Relaxed structures from a DFT study of O substituting for N at the Σ13 (510)[001] symmetric tilt grain boundary in rock-salt TiN

They can include metastable forms and reference structures, such as a clean host or a free molecule. Learned potentials proposed many of the starting structures, and made any amorphous part.

A periodic cell (N115OTi116), relaxed in r2SCAN with the first 24 atoms held:
232
Lattice="8.4644 0 0 4.2322 10.79 0 0 0 26.5496" pbc="T T T"
Ti 3.174 7.291 0.966
Ti 7.406 7.291 0.966
N 5.29 7.419 0.962
N 9.522 7.419 0.962
N 3.174 5.311 1.123
N 7.406 5.311 1.123
Ti 5.29 5.276 1.252
Ti 9.522 5.276 1.252
N 5.29 3.239 1.567
N 9.522 3.239 1.567
Ti 3.174 3.274 1.737
Ti 7.406 3.274 1.737
Ti 5.29 3.274 24.813
Ti 9.522 3.274 24.813
N 3.174 3.239 24.982
N 7.406 3.239 24.982
Ti 3.174 5.276 25.298
Ti 7.406 5.276 25.298
N 5.29 5.311 25.427
N 9.522 5.311 25.427
Ti 5.29 7.291 25.583
Ti 9.522 7.291 25.583
N 3.174 7.419 25.588
N 7.406 7.419 25.588
N 3.174 1.223 2.018
N 7.406 1.222 2.017
Ti 1.056 1.256 2.188
Ti 5.292 1.256 2.188
N 5.29 10.001 2.494
N 9.524 10.001 2.493
Ti 7.407 10.06 2.611
Ti 11.639 10.059 2.61
N 3.175 7.919 2.926
N 7.406 7.918 2.921
Ti 5.29 7.972 2.87
Ti 9.523 7.972 2.87
Ti 3.174 5.799 3.336
N 5.29 5.798 3.284
Ti 7.406 5.8 3.34
N 9.522 5.798 3.284
N 3.174 3.725 3.694
Ti 5.288 3.74 3.731
N 7.406 3.725 3.695
Ti 9.523 3.74 3.73
N 1.058 1.656 4.133
N 5.29 1.656 4.133
Ti 3.174 1.676 4.168
Ti 7.406 1.677 4.166
Ti 5.291 10.367 4.603
N 7.406 10.383 4.575
Ti 9.522 10.367 4.603
N 11.638 10.383 4.574
N 5.292 8.306 4.996
Ti 7.406 8.293 4.956
N 9.521 8.306 4.996
Ti 11.639 8.294 4.969
N 3.174 6.226 5.408
Ti 5.29 6.224 5.354
N 7.407 6.227 5.409
Ti 9.522 6.223 5.354
Ti 3.174 4.145 5.768
Ti 7.406 4.145 5.77
N 5.29 4.158 5.815
N 9.523 4.159 5.815
Ti 1.058 2.079 6.189
N 3.174 2.085 6.228
Ti 5.29 2.079 6.19
N 7.407 2.085 6.227
N 1.058 0 6.637
Ti 3.175 0.004 6.636
N 5.29 0 6.637
Ti 7.406 0.007 6.642
N 7.406 8.707 7.042
N 11.638 8.707 7.048
Ti 5.296 8.71 7.087
Ti 9.516 8.71 7.087
Ti 3.174 6.64 7.506
N 5.291 6.635 7.459
Ti 7.407 6.643 7.5
N 9.521 6.635 7.459
N 3.174 4.562 7.865
Ti 5.292 4.574 7.915
N 7.406 4.562 7.863
Ti 9.521 4.573 7.915
N 1.058 2.485 8.277
Ti 3.173 2.503 8.305
N 5.289 2.485 8.278
Ti 7.407 2.497 8.306
Ti 1.048 0.416 8.674
N 3.175 0.413 8.695
Ti 5.301 0.416 8.673
N 7.406 0.41 8.7
N 5.293 9.137 9.144
Ti 7.406 9.117 9.106
N 9.52 9.136 9.144
Ti 11.639 9.111 9.079
Ti 5.277 7.061 9.548
Ti 9.536 7.061 9.547
N 3.175 7.066 9.58
N 7.407 7.056 9.575
Ti 3.174 4.991 9.935
Ti 7.406 4.973 9.934
N 5.29 4.993 9.986
N 9.523 4.993 9.986
N 3.174 2.878 10.349
N 7.407 2.869 10.35
Ti 5.286 2.808 10.403
Ti 9.526 2.809 10.403
Ti 3.175 0.758 10.65
Ti 7.405 0.793 10.642
N 1.047 0.779 10.801
N 5.3 0.779 10.801
Ti 5.392 9.54 11.087
Ti 9.422 9.54 11.087
O 11.638 9.563 11.232
N 7.406 9.565 11.261
Ti 7.406 7.486 11.539
Ti 3.175 7.435 11.552
N 5.279 7.569 11.721
N 9.533 7.569 11.72
Ti 5.295 5.513 12.016
Ti 9.517 5.513 12.016
N 3.174 5.485 12.142
N 7.407 5.475 12.148
N 5.292 3.37 12.312
N 9.521 3.37 12.312
Ti 3.175 3.511 12.307
Ti 7.406 3.501 12.313
N 3.174 3.374 14.238
N 7.406 3.375 14.24
Ti 5.288 3.502 14.242
Ti 9.524 3.502 14.242
N 5.29 5.479 14.402
N 9.522 5.479 14.402
Ti 3.174 5.515 14.537
Ti 7.407 5.517 14.532
N 3.174 7.555 14.84
N 7.406 7.553 14.845
Ti 5.29 7.517 15.012
Ti 9.522 7.517 15.012
N 5.289 9.57 15.293
N 9.522 9.57 15.293
Ti 7.406 9.536 15.463
Ti 11.639 9.536 15.467
N 3.173 0.79 15.77
N 7.406 0.79 15.769
Ti 1.057 0.733 15.887
Ti 5.29 0.733 15.887
Ti 3.174 2.82 16.145
Ti 7.406 2.819 16.148
N 5.29 2.874 16.198
N 9.522 2.874 16.198
N 3.174 4.994 16.563
Ti 5.291 4.992 16.615
N 7.406 4.994 16.562
Ti 9.521 4.992 16.615
Ti 3.174 7.053 17.008
N 5.29 7.067 16.972
Ti 7.406 7.053 17.008
N 9.522 7.067 16.972
Ti 5.291 9.116 17.443
N 7.406 9.136 17.409
Ti 9.521 9.116 17.443
N 11.638 9.136 17.41
N 1.058 0.41 17.85
N 5.29 0.41 17.85
Ti 3.174 0.423 17.881
Ti 7.406 0.423 17.882
Ti 1.058 2.499 18.235
Ti 5.289 2.499 18.235
N 3.173 2.486 18.272
N 7.406 2.486 18.272
Ti 3.174 4.57 18.634
Ti 7.406 4.57 18.635
N 5.29 4.565 18.685
N 9.522 4.565 18.685
Ti 5.29 6.646 19.048
Ti 9.522 6.646 19.048
N 3.174 6.634 19.092
N 7.406 6.634 19.092
N 5.29 8.709 19.506
Ti 7.406 8.711 19.466
N 9.522 8.709 19.506
Ti 11.638 8.711 19.466
Ti 1.058 0.001 19.913
N 3.174 0.001 19.913
Ti 5.29 0.001 19.913
N 7.406 0.001 19.913
N 1.058 2.083 20.32
N 5.29 2.083 20.32
Ti 3.174 2.081 20.361
Ti 7.406 2.081 20.36
N 3.174 4.158 20.734
N 7.406 4.158 20.735
Ti 5.29 4.146 20.778
Ti 9.522 4.146 20.778
N 5.29 6.227 21.142
N 9.522 6.227 21.142
Ti 3.174 6.222 21.192
Ti 7.406 6.222 21.192
Ti 5.29 8.293 21.591
N 7.407 8.306 21.555
Ti 9.523 8.293 21.591
N 11.639 8.306 21.555
Ti 7.406 10.368 21.945
Ti 11.638 10.368 21.945
N 5.29 10.382 21.976
N 9.522 10.382 21.976
Ti 1.058 1.676 22.384
N 3.174 1.656 22.418
Ti 5.29 1.676 22.384
N 7.406 1.656 22.417
Ti 3.174 3.74 22.818
Ti 7.406 3.74 22.818
N 5.29 3.725 22.854
N 9.522 3.725 22.854
Ti 5.29 5.8 23.213
Ti 9.522 5.8 23.212
N 3.174 5.798 23.265
N 7.406 5.798 23.266
N 5.29 7.918 23.628
N 9.522 7.918 23.628
Ti 3.174 7.972 23.679
Ti 7.407 7.972 23.679
Ti 5.29 10.059 23.939
Ti 9.522 10.059 23.939
N 7.407 10.001 24.057
N 11.639 10.001 24.056
Ti 3.173 1.255 24.362
Ti 7.406 1.255 24.362
N 1.058 1.222 24.532
N 5.29 1.222 24.532

A periodic cell (N115OTi116), relaxed in r2SCAN with the first 24 atoms held:
232
Lattice="8.4644 0 0 4.2322 10.79 0 0 0 26.5496" pbc="T T T"
Ti 3.174 7.291 0.966
Ti 7.406 7.291 0.966
N 5.29 7.419 0.962
N 9.522 7.419 0.962
N 3.174 5.311 1.123
N 7.406 5.311 1.123
Ti 5.29 5.276 1.252
Ti 9.522 5.276 1.252
N 5.29 3.239 1.567
N 9.522 3.239 1.567
Ti 3.174 3.274 1.737
Ti 7.406 3.274 1.737
Ti 5.29 3.274 24.813
Ti 9.522 3.274 24.813
N 3.174 3.239 24.982
N 7.406 3.239 24.982
Ti 3.174 5.276 25.298
Ti 7.406 5.276 25.298
N 5.29 5.311 25.427
N 9.522 5.311 25.427
Ti 5.29 7.291 25.583
Ti 9.522 7.291 25.583
N 3.174 7.419 25.588
N 7.406 7.419 25.588
N 3.174 1.224 2.016
N 7.407 1.224 2.016
Ti 1.057 1.255 2.188
Ti 5.29 1.256 2.188
N 5.291 10.005 2.496
N 9.523 10.002 2.497
Ti 7.404 10.062 2.613
Ti 11.641 10.062 2.613
N 3.175 7.919 2.922
N 7.406 7.918 2.922
Ti 5.29 7.971 2.872
Ti 9.523 7.971 2.873
Ti 3.177 5.798 3.329
N 5.29 5.799 3.286
Ti 7.403 5.798 3.329
N 9.522 5.8 3.284
N 3.173 3.725 3.697
Ti 5.29 3.741 3.739
N 7.406 3.725 3.697
Ti 9.522 3.749 3.76
N 1.058 1.656 4.134
N 5.29 1.656 4.136
Ti 3.176 1.676 4.16
Ti 7.404 1.676 4.16
Ti 5.29 10.367 4.609
N 7.406 10.383 4.577
Ti 9.522 10.368 4.607
N 11.638 10.383 4.577
N 5.29 8.308 4.997
Ti 7.404 8.294 4.959
N 9.523 8.31 4.994
Ti 11.641 8.294 4.958
N 3.174 6.227 5.408
Ti 5.291 6.229 5.358
N 7.407 6.228 5.408
Ti 9.522 6.236 5.36
Ti 3.186 4.146 5.78
Ti 7.394 4.147 5.781
N 5.29 4.158 5.811
N 9.523 4.154 5.807
Ti 1.058 2.069 6.202
N 3.174 2.085 6.234
Ti 5.29 2.08 6.194
N 7.407 2.085 6.234
N 1.058 0 6.64
Ti 3.176 0.007 6.635
N 5.29 0.003 6.636
Ti 7.405 0.006 6.635
N 7.406 8.71 7.048
N 11.638 8.709 7.048
Ti 5.289 8.718 7.089
Ti 9.524 8.713 7.082
Ti 3.162 6.644 7.512
N 5.29 6.639 7.464
Ti 7.419 6.643 7.511
N 9.522 6.63 7.47
Ti 9.522 4.551 7.807
N 3.169 4.57 7.877
Ti 5.291 4.566 7.89
N 7.412 4.57 7.876
N 1.058 2.498 8.303
Ti 3.158 2.513 8.328
N 5.29 2.484 8.282
Ti 7.422 2.513 8.328
Ti 1.059 0.417 8.672
N 3.175 0.409 8.704
Ti 5.29 0.409 8.671
N 7.406 0.409 8.705
N 5.29 9.136 9.145
Ti 7.407 9.104 9.114
N 9.523 9.142 9.139
Ti 11.637 9.105 9.114
Ti 5.293 7.057 9.549
Ti 9.521 7.107 9.537
N 3.168 7.06 9.589
N 7.413 7.06 9.589
Ti 3.266 5.002 9.939
Ti 7.315 5.004 9.938
N 5.291 4.993 9.995
O 9.523 5.029 9.954
Ti 9.523 2.711 10.437
Ti 5.289 2.821 10.403
N 3.161 2.887 10.357
N 7.42 2.887 10.357
Ti 3.194 0.731 10.67
Ti 7.384 0.73 10.671
N 1.057 0.784 10.804
N 5.29 0.796 10.788
Ti 5.291 9.54 11.092
Ti 9.522 9.549 11.092
N 7.41 9.572 11.262
N 11.634 9.572 11.263
Ti 3.162 7.522 11.546
Ti 7.419 7.522 11.546
N 5.29 7.558 11.71
N 9.522 7.552 11.705
Ti 5.289 5.537 12.105
N 3.164 5.5 12.161
N 7.417 5.499 12.161
N 5.29 3.389 12.308
Ti 3.16 3.516 12.299
Ti 7.421 3.517 12.298
N 9.522 3.471 12.278
Ti 9.523 5.586 12.315
N 3.174 3.358 14.231
N 7.406 3.358 14.231
Ti 5.29 3.485 14.236
Ti 9.523 3.455 14.249
N 5.29 5.473 14.389
N 9.522 5.468 14.408
Ti 3.176 5.518 14.477
Ti 7.405 5.518 14.479
N 3.178 7.55 14.853
N 7.403 7.55 14.853
Ti 5.289 7.518 15.01
Ti 9.522 7.527 15.01
N 5.29 9.566 15.293
N 9.522 9.568 15.29
Ti 7.406 9.535 15.465
Ti 11.639 9.535 15.466
N 3.174 0.788 15.772
N 7.405 0.788 15.772
Ti 1.058 0.726 15.884
Ti 5.29 0.727 15.887
Ti 3.177 2.823 16.148
Ti 7.403 2.823 16.147
N 5.29 2.871 16.194
N 9.522 2.866 16.202
N 3.175 4.99 16.558
Ti 5.29 4.991 16.603
N 7.404 4.99 16.558
Ti 9.522 4.994 16.562
Ti 3.175 7.04 17.007
Ti 7.405 7.041 17.007
N 5.29 7.063 16.966
N 9.522 7.063 16.966
Ti 5.29 9.112 17.441
N 7.406 9.131 17.408
Ti 9.522 9.117 17.443
N 11.638 9.131 17.408
N 1.058 0.407 17.85
Ti 3.172 0.421 17.882
N 5.29 0.409 17.85
Ti 7.407 0.421 17.882
Ti 1.058 2.497 18.23
Ti 5.289 2.496 18.23
N 3.173 2.484 18.27
N 7.406 2.484 18.27
Ti 3.173 4.563 18.649
Ti 7.407 4.563 18.649
N 5.29 4.563 18.674
N 9.522 4.566 18.667
Ti 5.29 6.642 19.043
Ti 9.523 6.642 19.05
N 3.174 6.63 19.087
N 7.406 6.63 19.087
N 5.29 8.706 19.505
Ti 7.406 8.708 19.464
N 9.522 8.704 19.504
Ti 11.638 8.708 19.464
Ti 1.058 -0.001 19.913
N 7.406 10.788 19.913
Ti 9.522 10.787 19.91
N 11.638 10.788 19.913
N 1.058 2.083 20.319
N 5.29 2.081 20.32
Ti 3.175 2.079 20.357
Ti 7.405 2.079 20.357
N 3.173 4.155 20.734
N 7.407 4.155 20.734
Ti 5.29 4.145 20.772
Ti 9.522 4.142 20.781
N 5.29 6.225 21.141
N 9.522 6.224 21.14
Ti 3.175 6.222 21.185
Ti 7.406 6.222 21.185
Ti 5.29 8.29 21.591
N 7.407 8.305 21.554
Ti 9.522 8.29 21.589
N 11.639 8.305 21.554
Ti 7.406 10.367 21.943
Ti 11.638 10.367 21.943
N 5.29 10.38 21.976
N 9.522 10.38 21.976
Ti 1.058 1.674 22.386
N 3.174 1.655 22.416
Ti 5.29 1.675 22.388
N 7.406 1.655 22.416
Ti 3.174 3.74 22.81
Ti 7.406 3.739 22.81
N 5.29 3.724 22.853
N 9.522 3.723 22.856
Ti 5.29 5.797 23.215
Ti 9.522 5.799 23.213
N 3.174 5.797 23.263
N 7.406 5.797 23.263
N 5.29 7.916 23.627
N 9.523 7.917 23.627
Ti 3.175 7.97 23.677
Ti 7.406 7.97 23.677
Ti 5.29 10.059 23.939
Ti 9.522 10.059 23.939
N 7.407 10.001 24.055
N 11.639 10.001 24.055
Ti 3.174 1.254 24.363
Ti 7.405 1.254 24.363
N 1.058 1.222 24.533
N 5.29 1.221 24.533

A periodic cell (N115OTi116), relaxed in r2SCAN with the first 24 atoms held:
232
Lattice="8.4644 0 0 4.2322 10.79 0 0 0 26.5496" pbc="T T T"
Ti 3.174 7.291 0.966
Ti 7.406 7.291 0.966
N 5.29 7.419 0.962
N 9.522 7.419 0.962
N 3.174 5.311 1.123
N 7.406 5.311 1.123
Ti 5.29 5.276 1.252
Ti 9.522 5.276 1.252
N 5.29 3.239 1.567
N 9.522 3.239 1.567
Ti 3.174 3.274 1.737
Ti 7.406 3.274 1.737
Ti 5.29 3.274 24.813
Ti 9.522 3.274 24.813
N 3.174 3.239 24.982
N 7.406 3.239 24.982
Ti 3.174 5.276 25.298
Ti 7.406 5.276 25.298
N 5.29 5.311 25.427
N 9.522 5.311 25.427
Ti 5.29 7.291 25.583
Ti 9.522 7.291 25.583
N 3.174 7.419 25.588
N 7.406 7.419 25.588
N 3.174 1.223 2.014
N 7.406 1.224 2.016
Ti 1.059 1.256 2.186
Ti 5.289 1.256 2.186
N 5.29 10.002 2.491
N 9.524 10.002 2.491
Ti 7.407 10.061 2.609
Ti 11.639 10.061 2.608
N 3.174 7.918 2.921
N 7.406 7.919 2.921
Ti 5.289 7.974 2.871
Ti 9.524 7.974 2.871
Ti 3.173 5.799 3.332
N 5.29 5.798 3.284
Ti 7.407 5.801 3.337
N 9.523 5.798 3.284
N 3.174 3.727 3.699
Ti 5.29 3.74 3.731
N 7.406 3.726 3.694
Ti 9.521 3.741 3.731
N 1.058 1.657 4.13
N 5.291 1.657 4.13
Ti 3.175 1.678 4.161
Ti 7.406 1.678 4.165
Ti 5.291 10.371 4.603
N 7.406 10.383 4.572
Ti 9.521 10.371 4.603
N 11.638 10.383 4.572
N 5.291 8.308 4.994
Ti 7.407 8.294 4.957
N 9.523 8.308 4.994
Ti 11.639 8.292 4.955
N 3.175 6.23 5.405
Ti 5.289 6.224 5.356
N 7.406 6.229 5.407
Ti 9.523 6.224 5.356
Ti 7.406 4.148 5.763
Ti 3.174 4.153 5.783
N 5.292 4.16 5.813
N 9.521 4.159 5.813
Ti 1.058 2.082 6.185
N 3.175 2.085 6.226
Ti 5.291 2.081 6.185
N 7.407 2.085 6.228
N 1.059 0.004 6.634
Ti 3.174 0.001 6.631
N 5.29 0.004 6.634
Ti 11.639 10.788 6.637
N 7.406 8.71 7.041
N 11.639 8.712 7.042
Ti 5.296 8.716 7.081
Ti 9.517 8.716 7.082
N 5.291 6.637 7.458
Ti 7.408 6.65 7.501
N 9.522 6.638 7.458
Ti 3.174 6.659 7.503
N 3.174 4.57 7.858
Ti 5.298 4.568 7.912
N 7.406 4.569 7.866
Ti 9.515 4.569 7.912
N 1.056 2.487 8.275
Ti 3.174 2.5 8.313
N 5.292 2.487 8.275
Ti 7.407 2.505 8.311
Ti 1.054 0.429 8.664
N 3.175 0.411 8.696
Ti 5.294 0.43 8.663
N 7.406 0.414 8.698
N 5.292 9.14 9.136
Ti 7.406 9.116 9.101
N 9.52 9.14 9.137
Ti 11.639 9.116 9.109
Ti 9.543 7.05 9.548
Ti 5.271 7.051 9.548
N 3.175 7.06 9.582
N 7.407 7.07 9.576
Ti 3.174 4.971 9.874
Ti 7.407 4.996 9.945
N 5.287 4.997 9.997
N 9.527 4.997 9.997
N 3.174 2.875 10.348
N 7.406 2.877 10.344
Ti 5.279 2.825 10.4
Ti 9.534 2.825 10.4
Ti 3.174 0.738 10.658
Ti 7.406 0.731 10.664
N 1.061 0.799 10.776
N 5.286 0.799 10.776
Ti 5.309 9.55 11.08
Ti 9.505 9.55 11.08
N 7.406 9.576 11.256
N 11.638 9.576 11.268
Ti 7.407 7.528 11.531
Ti 3.175 7.612 11.515
N 5.273 7.548 11.714
N 9.539 7.549 11.714
Ti 5.395 5.51 12.042
Ti 9.419 5.51 12.041
O 3.175 5.484 12.133
N 7.407 5.499 12.161
N 5.28 3.383 12.309
N 9.533 3.384 12.309
Ti 3.175 3.49 12.303
Ti 7.407 3.48 12.308
N 3.174 3.373 14.231
N 7.406 3.363 14.238
Ti 5.282 3.498 14.239
Ti 9.531 3.498 14.239
N 5.277 5.479 14.385
N 9.536 5.479 14.386
Ti 7.406 5.509 14.522
Ti 3.175 5.498 14.631
N 3.174 7.543 14.848
N 7.407 7.544 14.851
Ti 5.287 7.512 15.017
Ti 9.525 7.512 15.017
N 5.29 9.562 15.295
N 9.522 9.562 15.295
Ti 7.407 9.532 15.466
Ti 11.639 9.532 15.464
N 3.173 0.785 15.767
N 7.406 0.785 15.77
Ti 1.055 0.727 15.887
Ti 5.293 0.727 15.887
Ti 7.406 2.813 16.148
Ti 3.174 2.804 16.152
N 5.291 2.868 16.198
N 9.521 2.868 16.198
N 3.174 4.987 16.581
Ti 5.304 4.987 16.613
N 7.406 4.987 16.563
Ti 9.508 4.987 16.613
Ti 7.406 7.049 17.012
Ti 3.174 7.058 17.021
N 5.292 7.063 16.977
N 9.521 7.063 16.977
Ti 5.292 9.113 17.444
N 7.406 9.132 17.411
Ti 9.52 9.112 17.444
N 11.639 9.134 17.411
N 1.058 0.406 17.851
Ti 3.174 0.419 17.881
N 5.291 0.406 17.851
Ti 7.406 0.419 17.883
Ti 1.058 2.494 18.237
Ti 5.289 2.494 18.237
N 3.173 2.481 18.273
N 7.406 2.482 18.272
Ti 3.174 4.57 18.625
Ti 7.406 4.565 18.64
N 5.291 4.562 18.686
N 9.521 4.562 18.686
N 3.174 6.632 19.099
Ti 5.291 6.644 19.053
N 7.406 6.631 19.094
Ti 9.522 6.644 19.053
N 5.29 8.706 19.508
Ti 7.406 8.709 19.469
N 9.522 8.706 19.508
Ti 11.639 8.709 19.468
Ti 5.29 10.788 19.914
N 7.406 10.788 19.914
Ti 9.522 10.788 19.914
N 11.638 10.788 19.915
N 1.058 2.081 20.321
N 5.29 2.081 20.321
Ti 3.174 2.078 20.362
Ti 7.406 2.079 20.36
N 3.174 4.155 20.735
N 7.406 4.155 20.735
Ti 5.288 4.143 20.783
Ti 9.523 4.143 20.783
N 5.29 6.225 21.144
N 9.522 6.225 21.144
Ti 3.174 6.219 21.194
Ti 7.406 6.22 21.192
Ti 5.29 8.291 21.593
N 7.407 8.305 21.556
Ti 9.523 8.291 21.593
N 11.639 8.304 21.556
Ti 7.406 10.367 21.947
Ti 11.638 10.368 21.948
N 5.29 10.381 21.978
N 9.522 10.381 21.978
Ti 1.058 1.675 22.383
N 3.174 1.655 22.417
Ti 5.29 1.675 22.383
N 7.406 1.655 22.419
Ti 3.174 3.737 22.823
Ti 7.406 3.738 22.819
N 5.29 3.724 22.856
N 9.522 3.724 22.856
Ti 5.29 5.799 23.212
Ti 9.522 5.799 23.212
N 3.174 5.796 23.266
N 7.406 5.797 23.266
N 5.29 7.917 23.629
N 9.523 7.917 23.629
Ti 3.174 7.972 23.679
Ti 7.406 7.971 23.679
Ti 5.291 10.059 23.94
Ti 9.522 10.059 23.94
N 7.407 10 24.058
N 11.639 10.001 24.058
Ti 3.173 1.254 24.363
Ti 7.405 1.254 24.364
N 1.058 1.222 24.533
N 5.29 1.222 24.533

A periodic cell (N115OTi116), relaxed in r2SCAN with the first 24 atoms held:
232
Lattice="8.4644 0 0 4.2322 10.79 0 0 0 26.5496" pbc="T T T"
Ti 3.174 7.291 0.966
Ti 7.406 7.291 0.966
N 5.29 7.419 0.962
N 9.522 7.419 0.962
N 3.174 5.311 1.123
N 7.406 5.311 1.123
Ti 5.29 5.276 1.252
Ti 9.522 5.276 1.252
N 5.29 3.239 1.567
N 9.522 3.239 1.567
Ti 3.174 3.274 1.737
Ti 7.406 3.274 1.737
Ti 5.29 3.274 24.813
Ti 9.522 3.274 24.813
N 3.174 3.239 24.982
N 7.406 3.239 24.982
Ti 3.174 5.276 25.298
Ti 7.406 5.276 25.298
N 5.29 5.311 25.427
N 9.522 5.311 25.427
Ti 5.29 7.291 25.583
Ti 9.522 7.291 25.583
N 3.174 7.419 25.588
N 7.406 7.419 25.588
N 3.174 1.226 2.032
N 7.406 1.223 2.02
Ti 1.055 1.256 2.189
Ti 5.292 1.255 2.189
N 5.293 10.002 2.494
N 9.521 10.002 2.494
Ti 7.406 10.059 2.613
Ti 11.639 10.06 2.614
N 3.174 7.918 2.922
N 7.407 7.918 2.922
Ti 5.293 7.972 2.872
Ti 9.52 7.972 2.872
Ti 3.174 5.802 3.34
N 5.29 5.797 3.285
Ti 7.406 5.802 3.34
N 9.522 5.797 3.285
N 3.174 3.725 3.693
Ti 5.292 3.739 3.729
N 7.406 3.726 3.697
Ti 9.52 3.738 3.729
N 1.058 1.656 4.134
N 5.291 1.656 4.134
Ti 3.175 1.679 4.188
Ti 7.406 1.675 4.171
Ti 5.287 10.368 4.604
N 7.406 10.38 4.576
Ti 9.525 10.368 4.604
N 11.638 10.38 4.577
N 5.291 8.306 4.997
Ti 7.407 8.289 4.957
N 9.522 8.306 4.997
Ti 11.639 8.291 4.959
N 3.175 6.228 5.409
Ti 5.29 6.221 5.36
N 7.407 6.227 5.408
Ti 9.522 6.221 5.361
Ti 3.174 4.157 5.763
N 5.289 4.155 5.817
Ti 7.407 4.151 5.772
N 9.524 4.156 5.817
Ti 1.047 2.079 6.198
N 3.175 2.083 6.234
Ti 5.301 2.078 6.197
N 7.407 2.083 6.228
N 5.291 -0.001 6.641
N 5.29 10.789 6.641
Ti 7.406 10.774 6.648
Ti 11.639 10.785 6.635
N 7.406 8.703 7.047
N 11.638 8.705 7.045
Ti 5.289 8.713 7.085
Ti 9.524 8.714 7.084
Ti 3.176 6.641 7.497
N 5.291 6.631 7.461
Ti 7.405 6.648 7.499
N 9.522 6.631 7.461
N 3.174 4.56 7.88
Ti 5.277 4.564 7.922
N 7.406 4.565 7.867
Ti 9.537 4.562 7.921
Ti 3.175 2.474 8.236
N 1.066 2.486 8.289
N 5.283 2.486 8.289
Ti 7.406 2.493 8.297
Ti 1.079 0.429 8.675
N 3.175 0.409 8.704
Ti 5.27 0.428 8.676
N 7.407 0.4 8.702
N 5.29 9.132 9.144
Ti 7.408 9.12 9.117
N 9.523 9.131 9.144
Ti 11.637 9.096 9.11
Ti 5.295 7.04 9.544
Ti 9.519 7.04 9.544
N 3.175 7.077 9.575
N 7.407 7.066 9.581
Ti 7.409 4.996 9.938
N 5.283 4.979 9.995
N 9.531 4.979 9.994
Ti 3.173 5.071 9.954
O 3.175 2.881 10.345
Ti 5.401 2.821 10.398
Ti 9.412 2.822 10.397
N 7.407 2.864 10.357
Ti 3.174 0.666 10.691
Ti 7.405 0.728 10.662
N 1.072 0.793 10.787
N 5.276 0.794 10.787
Ti 5.27 9.53 11.089
Ti 9.543 9.531 11.089
N 7.406 9.565 11.268
N 11.639 9.564 11.259
Ti 3.175 7.512 11.55
Ti 7.407 7.517 11.544
N 9.523 7.55 11.711
N 5.29 7.55 11.711
Ti 5.281 5.511 12.03
Ti 9.532 5.512 12.031
N 3.175 5.484 12.168
N 7.407 5.479 12.153
N 5.276 3.361 12.306
N 9.538 3.36 12.306
Ti 3.175 3.504 12.333
Ti 7.407 3.503 12.318
N 3.174 3.375 14.229
N 7.406 3.373 14.241
Ti 5.297 3.5 14.242
Ti 9.516 3.5 14.242
N 5.293 5.48 14.399
N 9.52 5.48 14.398
Ti 3.175 5.52 14.51
Ti 7.407 5.521 14.526
N 3.175 7.555 14.84
N 7.407 7.555 14.842
Ti 5.291 7.519 15.01
Ti 9.521 7.519 15.01
N 5.29 9.57 15.292
N 9.522 9.57 15.292
Ti 7.407 9.538 15.461
Ti 11.639 9.537 15.462
N 3.174 0.793 15.768
N 7.406 0.792 15.768
Ti 1.059 0.733 15.885
Ti 5.289 0.733 15.884
Ti 3.174 2.827 16.145
Ti 7.406 2.82 16.146
N 5.292 2.875 16.197
N 9.52 2.875 16.197
N 3.174 4.995 16.556
Ti 5.289 4.994 16.612
N 7.406 4.996 16.559
Ti 9.523 4.994 16.612
Ti 3.174 7.05 17.004
N 5.291 7.068 16.97
Ti 7.406 7.053 17.006
N 9.523 7.068 16.969
Ti 5.29 9.116 17.441
N 7.406 9.137 17.407
Ti 9.522 9.116 17.441
N 11.639 9.136 17.407
N 1.059 0.41 17.848
N 5.291 0.41 17.848
Ti 3.174 0.425 17.878
Ti 7.406 0.424 17.879
Ti 1.06 2.5 18.233
Ti 5.287 2.5 18.232
N 3.174 2.487 18.27
N 7.406 2.487 18.27
Ti 3.174 4.57 18.636
Ti 7.406 4.571 18.633
N 5.29 4.566 18.682
N 9.523 4.566 18.682
Ti 5.29 6.648 19.046
Ti 9.523 6.648 19.047
N 3.174 6.635 19.089
N 7.406 6.635 19.09
N 5.29 8.71 19.504
Ti 7.406 8.711 19.464
N 9.522 8.71 19.504
Ti 11.638 8.712 19.464
Ti 1.058 0.002 19.911
N 3.174 0.002 19.911
Ti 5.29 0.002 19.911
N 7.406 0.002 19.912
N 1.058 2.084 20.318
N 5.29 2.084 20.318
Ti 3.174 2.081 20.361
Ti 7.406 2.081 20.36
N 3.174 4.159 20.733
N 7.406 4.158 20.734
Ti 5.29 4.147 20.775
Ti 9.521 4.147 20.775
N 5.29 6.228 21.141
N 9.523 6.228 21.141
Ti 3.174 6.223 21.19
Ti 7.406 6.223 21.191
Ti 5.29 8.293 21.59
N 7.407 8.307 21.553
Ti 9.523 8.293 21.59
N 11.639 8.306 21.553
Ti 7.406 10.369 21.943
Ti 11.638 10.369 21.943
N 5.29 10.383 21.975
N 9.522 10.383 21.975
Ti 1.058 1.677 22.382
N 3.174 1.657 22.416
Ti 5.29 1.677 22.382
N 7.406 1.657 22.416
Ti 3.174 3.741 22.816
Ti 7.406 3.741 22.817
N 5.29 3.726 22.853
N 9.522 3.726 22.854
Ti 5.291 5.8 23.212
Ti 9.522 5.8 23.212
N 3.174 5.798 23.264
N 7.407 5.798 23.265
N 5.29 7.918 23.627
N 9.522 7.919 23.627
Ti 3.174 7.972 23.678
Ti 7.406 7.973 23.678
Ti 5.29 10.06 23.938
Ti 9.522 10.06 23.937
N 7.407 10.002 24.055
N 11.639 10.002 24.055
Ti 3.174 1.256 24.36
Ti 7.406 1.256 24.361
N 1.058 1.223 24.531
N 5.29 1.223 24.531
